DFT results

With SCAN+rVV10, we obtain for CO2 (space group P42/mnm) (starting from the P41212 structure) a relative energy vs. the P42/mnm polymorph of -0.03 meV atom⁻¹.

Calculations on CSe2 (space group Pa-3) with r2SCAN+rVV10 (remark: doubtful: it includes the strain energy of another functional's geometry) yield a relative energy vs. the P42/mnm polymorph of -17.21 meV atom⁻¹.